{"formula": "rhombohedral barium metatitanate (11-20)", "sg": "#160", "case": "outermost layer half a plane of O, subsurface BaTiO, from the bulk band edges", "experimental value": "BaTiO3 (P4mm): electron affinity 3.82 eV", "xc": "HSE06", "electron affinity (EA) [eV]": 2.97}
{"formula": "MgGa4O7", "sg": "C2/c", "case": "Cl on O's site, site 8f at 0.1 0.24 0.61, in the growth that favours it most", "xc": "r2SCAN with HSE06 band edges", "E_form at the VBM (q = +1) [eV]": -2.13, "E_form at the VBM (q = -1) [eV]": 6.11}
{"formula": "carbon", "case": "Co(i) migration, diamond-cubic, net charge 0, unpaired electrons: 1", "xc": "r2SCAN", "energy barrier for migration in three dimensions [eV]": 0.40}
{"formula": "h-BN", "sg": "P63/mmc", "case": "Al on B's site next to Be on B's site", "xc": "HSE06", "remark": "shallow levels aren't counted", "highest thermodynamically stable charge state [e]": 1, "lowest stable q [e]": -1}
{"formula": "Sr3WN4", "sg": "#31", "case": "La(Sr), site 4b at 0.24 0.33 0.5", "xc": "r2SCAN with HSE06 band edges", "(+1/0) donor level above the valence band [eV]": 2.87, "(+1/0) donor level below the conduction band [eV]": 0.26}
{"formula": "Ni2In-type MnPtGa", "case": "isolated Zr impurity", "xc": "r2SCAN", "remark": "it replaces Mn; with a chemical potential of -0.53 eV for the replaced atom", "dissolution energy from the elemental solute [eV]": -1.27}
{"formula": "4H-SiC", "sg": "P63mc", "case": "Al on Si's site next to Al on Si's site", "xc": "HSE06", "binding energy Eb ((Al(Si)-Al(Si))⁰ from Al(Si)⁰ + Al(Si)⁰, energy cost of separating the pair) [eV]": 0.12, "binding energy Eb ((Al(Si)-Al(Si))⁻¹ from Al(Si)⁻¹ + Al(Si)⁰, energy cost of separating the pair) [eV]": 0.16, "binding energy Eb ((Al(Si)-Al(Si))⁻² from Al(Si)⁻¹ + Al(Si)⁻¹, energy cost of separating the pair) [eV]": -0.49}
{"formula": "monoclinic hafnium(IV) oxide", "sg": "#14", "case": "(C(O)–Sn(Hf)) defect complex", "xc": "HSE06", "metastable (+5/+4) transition level above the valence band [eV]": 0.84, "metastable (+5/+4) transition level below the conduction band [eV]": 4.84, "metastable (+4/+3) transition level above the valence band [eV]": 2.80, "metastable (+4/+3) transition level below the conduction band [eV]": 2.88, "metastable (+3/+2) triple donor level above the valence band [eV]": 2.14, "metastable (+3/+2) triple donor level below the conduction band [eV]": 3.55}
{"formula": "Ga3AlP4", "sg": "#121", "case": "C(P)", "xc": "HSE06", "(0/−1) acceptor level above the valence band [eV]": 0.07, "(0/−1) acceptor level below the conduction band [eV]": 2.22}
{"formula": "monazite-type bismuth orthophosphate", "sg": "#14", "case": "S(O), site 4e at 0.18 0.51 0.24, in the growth that favours it most", "xc": "r2SCAN with HSE06 band edges", "remark": "further charges may be stable", "E_form at the VBM (q = -2) [eV]": 11.45, "E_form at the VBM (q = -3) [eV]": 16.63, "E_form at the VBM (q = -4) [eV]": 21.32}
{"formula": "tetraindium triselenide", "sg": "#58", "case": "P(Se), site 4g at 0.35 0.1 0, in the growth that favours it most", "xc": "r2SCAN+rVV10 with HSE06 band edges", "E_form (EF at midgap) [eV]": 0.67}
{"formula": "Ba", "sg": "Im-3m", "case": "(110) surface, ending in Ba over Ba", "experimental value": "Ba (Im-3m): work function 2.52 eV (approximate, photoelectric threshold)", "xc": "r2SCAN", "work function [eV]": 2.38}
{"formula": "Mg2GeO4", "sg": "Pnma", "case": "Mg vacancy, site 4a at 0 0 0", "xc": "HSE06", "(−1/−2) double acceptor level above the valence band [eV]": 1.78, "(−1/−2) double acceptor level below the conduction band [eV]": 3.69}
{"formula": "BaAgSeF", "sg": "#129", "case": "F(i)", "xc": "r2SCAN with HSE06 band edges", "(0/−1) acceptor level above the valence band [eV]": 1.19, "(0/−1) acceptor level below the conduction band [eV]": 1.08}
{"formula": "Mg3Rh4Sb", "sg": "R-3m", "case": "(10-11) surface, ending in Mg over Rh, Mg, Rh and Sb and, on the other side, ending in Rh over Mg, Rh and Sb", "xc": "r2SCAN", "mean specific surface energy [J/m^2]": 1.91, "mean direction-averaged surface stress (tensile positive) [N/m]": 1.2}
{"formula": "lanthanum sesquioxide", "sg": "#164", "case": "diffusion of lanthanum-site hafnium via lanthanum vacancies, hexagonal, doubly negative", "xc": "HSE06", "migration barrier in the (0 0 1) plane [eV]": 1.68, "energy of the highest-lying transition state in which the impurity atom moves [eV]": 1.66}